First-principles data

| crystal | space group | functional | remark | formation enthalpy [eV per atom] |
|---|---|---|---|---|
| ordered Hf0.5Zr0.5O2 | No. 12 | PBE | doubtful: it includes the strain energy of another functional's geometry | -3.51 |
| intermetallic In3NiSn | No. 8 | PET-OMat-S (machine-learned potential) | - | 0.04 |